Simulation summary

amorphous multicomponent oxide with In, Ga and Zn cations in a mole ratio of 2:3:1, O atom (bonded to 4 In; 2.98 Å from the defect) at an O vacancy with one H 2.5 Å away (charge -1; as H on metal; the missing O was bonded to 2 In, 1 Ga and 1 Zn; the metals nearest to the vacant site are In at 1.6 Å, Ga at 1.7 Å, Zn at 2.3 Å, In at 2.6 Å and In at 3.5 Å); r2SCAN meta-GGA (remark: such values missed their lab check; a learned potential made the glass; metals trap two of the electrons, and in HSE06 such forms are almost never as stable as charge +1); C_Q(¹⁷O): -2.28 MHz; quadrupolar asymmetry: 0.21
amorphous multicomponent oxide with In, Ga and Zn cations in a mole ratio of 2:1:2, O atom (bonded to 2 In and 1 Zn; 2.68 Å from the defect) at interstitial H (charge -1; as a hydroxyl; nearest metals Ga at 2.3 Å, Zn at 2.4 Å, In at 2.9 Å, Zn at 3.1 Å and In at 3.3 Å); r2SCAN meta-GGA (remark: such values missed their lab check; a learned potential made the glass; the structure isn't a minimum in HSE06; metals trap two of the electrons, and in HSE06 such forms are almost never as stable as charge +1; includes a lasting rearrangement of the glass); C_Q(¹⁷O): 3.63 MHz; quadrupolar asymmetry: 0.45
amorphous In-Zn oxide (In:Zn = 1:2), O atom (bonded to 4 Zn; 3.98 Å from the defect) at interstitial H (charge -1; as H on metal; nearest metals Zn at 1.6 Å, In at 2.2 Å, Zn at 2.4 Å, Zn at 3.1 Å and In at 3.3 Å); HSE06 on r2SCAN geometries (remark: such values missed their lab check; a learned potential made the glass; usually not the lowest form at this charge; the sign means little, as η is near 1); C_Q(¹⁷O): 1.93 MHz
amorphous In-Ga oxide (In:Ga = 3:1), O atom (bonded to 2 In and 2 Ga; 3.42 Å from the defect) at an O vacancy (charge +2; the missing O was bonded to 3 In and 1 Ga; nearest metals In at 2.2 Å, Ga at 2.2 Å, In at 2.3 Å, In at 2.5 Å and In at 3.3 Å); HSE06 on r2SCAN geometries (remark: such values missed their lab check; a learned potential made the glass; the structure isn't a minimum in HSE06); C_Q(¹⁷O): -1.22 MHz
amorphous multicomponent oxide with In, Ga and Zn cations in a mole ratio of 3:2:1, O atom (bonded to 1 In, 2 Ga and 1 Zn; to 1 In and 2 Ga without the defect; 3.34 Å from the defect) at an O vacancy (charge +2; the missing O was bonded to 1 In, 1 Ga and 1 Zn; nearest metals Ga at 2.1 Å, Zn at 2.1 Å, In at 2.2 Å, Ga at 3.1 Å and Ga at 3.3 Å); r2SCAN meta-GGA (remark: such values missed their lab check; a learned potential made the glass); C_Q(¹⁷O): 2.25 MHz; quadrupolar asymmetry: 0.87
amorphous Ga-Zn oxide (Ga:Zn = 1:1), O atom (bonded to 2 Ga and 1 Zn at 1.84 to 1.97 Å) (the lower in coupling of 2 such), defect-free, quenched sample 3; HSE06 on r2SCAN geometries (remark: such values missed their lab check; a learned potential made the glass); C_Q(¹⁷O): 6.18 MHz
amorphous multicomponent oxide with In, Ga and Zn cations in a mole ratio of 1:4:1, O atom (bonded to 2 Ga and 1 Zn at 1.85 to 1.97 Å), defect-free quenched configuration #6; HSE06 on r2SCAN geometries (remark: such values missed their lab check; a learned potential made the glass); C_Q(¹⁷O): 5.08 MHz
amorphous oxide of In and Zn in the atomic ratio 2:1, O atom (bonded to 2 In and 1 Zn; to 3 In and 1 Zn without the defect; 2.86 Å from the defect) at an O vacancy (charge +2; the missing O was bonded to 3 In; nearest metals In at 2.0 Å, In at 2.3 Å, Zn at 3.3 Å, In at 3.3 Å and In at 3.6 Å); HSE06 on r2SCAN geometries (remark: such values missed their lab check; a learned potential made the glass; the structure isn't a minimum in HSE06; includes a lasting rearrangement of the glass; the sign means little, as η is near 1); C_Q(¹⁷O): 3.73 MHz
amorphous Ga-Zn oxide (Ga:Zn = 1:5), O atom (bonded to 4 Zn; 3.00 Å from the defect) at an O vacancy (charge 0; the missing O was bonded to 4 Zn; nearest metals Zn at 1.5 Å, Zn at 1.8 Å, Zn at 1.9 Å, Zn at 2.5 Å and Zn at 3.3 Å); LAK on r2SCAN geometries (remark: such values missed their lab check; a learned potential made the glass); C_Q(¹⁷O): -1.98 MHz
low-density amorphous InGaZnO4 (5.53 g/cm³), O atom (bonded to 2 In, 1 Ga and 1 Zn; 3.23 Å from the defect) at an O vacancy with one H 4.3 Å away (charge +1; as H on metal; the missing O was bonded to 3 Ga and 1 Zn; the metals nearest to the vacant site are Ga at 2.1 Å, Zn at 2.2 Å, Ga at 2.4 Å, Ga at 2.5 Å and Ga at 3.1 Å); r2SCAN meta-GGA (remark: such values missed their lab check; a learned potential made the glass; the structure isn't a minimum in HSE06); C_Q(¹⁷O): 3.54 MHz; quadrupolar asymmetry: 0.88
amorphous oxide of In and Ga in the atomic ratio 1:2, O atom (bonded to 1 In and 2 Ga; 2.23 Å from the defect) at an O vacancy with one H 2.7 Å away (charge -1; as H on metal; the missing O was bonded to 1 In and 2 Ga; the metals nearest to the vacant site are Ga at 0.8 Å, In at 2.3 Å, Ga at 2.8 Å, Ga at 3.2 Å and Ga at 3.5 Å); HSE06 on r2SCAN geometries (remark: such values missed their lab check; a learned potential made the glass; metals trap two of the electrons, and in HSE06 such forms are almost never as stable as charge +1); C_Q(¹⁷O): 5.75 MHz
amorphous multicomponent oxide with In, Ga and Zn cations in a mole ratio of 1:1:2, O atom (bonded to 1 Ga and 2 Zn; 3.87 Å from the defect) at an O vacancy (charge 0; the missing O was bonded to 1 Ga and 2 Zn; nearest metals Zn at 1.6 Å, Ga at 1.6 Å, Zn at 2.1 Å, Zn at 3.3 Å and Ga at 3.3 Å); r2SCAN meta-GGA (remark: such values missed their lab check; a learned potential made the glass; includes a lasting rearrangement of the glass); C_Q(¹⁷O): -2.68 MHz; quadrupolar asymmetry: 0.46
amorphous oxide of In and Zn in the atomic ratio 1:5, O atom (bonded to 4 Zn; 3.83 Å from the defect) at an O vacancy (charge +2; the missing O was bonded to 4 Zn; nearest metals Zn at 2.1 Å, Zn at 2.4 Å, Zn at 2.5 Å, Zn at 3.1 Å and Zn at 3.2 Å); LAK on r2SCAN geometries (remark: such values missed their lab check; a learned potential made the glass; includes a lasting rearrangement of the glass); C_Q(¹⁷O): 1.20 MHz
amorphous Ga-Zn oxide (Ga:Zn = 1:2), O atom (bonded to 1 Ga and 3 Zn; 3.82 Å from the defect) at an O vacancy (charge +2; the missing O was bonded to 1 Ga and 3 Zn; nearest metals Zn at 2.1 Å, Zn at 2.3 Å, Zn at 2.5 Å, Ga at 3.1 Å and Zn at 3.3 Å); HSE06 on r2SCAN geometries (remark: such values missed their lab check; a learned potential made the glass; includes a lasting rearrangement of the glass); C_Q(¹⁷O): 1.48 MHz
amorphous oxide of Ga and Zn in the atomic ratio 2:1, O atom (bonded to 3 Ga at 1.84 to 1.95 Å) (the higher in coupling of 2 such), defect-free quenched configuration #4; HSE06 on r2SCAN geometries (remark: such values missed their lab check; a learned potential made the glass); C_Q(¹⁷O): 6.40 MHz
amorphous multicomponent oxide with In, Ga and Zn cations in a mole ratio of 1:3:6, O atom (bonded to 2 In and 2 Zn; 3.58 Å from the defect) at interstitial H (charge -1; as a hydroxyl; nearest metals Zn at 2.6 Å, Zn at 2.6 Å, Zn at 2.6 Å, Ga at 2.6 Å and Zn at 2.8 Å); LAK on r2SCAN geometries (remark: such values missed their lab check; a learned potential made the glass; it may ionize in a larger cell; metals trap two of the electrons, and in HSE06 such forms are almost never as stable as charge +1; includes a lasting rearrangement of the glass); C_Q(¹⁷O): -1.75 MHz